Computed values

LiCsClI (R3m) by HSE06@PBE → calculated smallest direct gap 4.545 eV
AsRuO3 (R3m), +1.6% biaxial strain in the (0001) plane, other dimensions held by LDA → mean distance to the nearest neighbour 1.891 Å, shortest distance from Ru to its first shell of neighbours 2.000 Å, longest distance from Ru to its first shell of neighbours 2.059 Å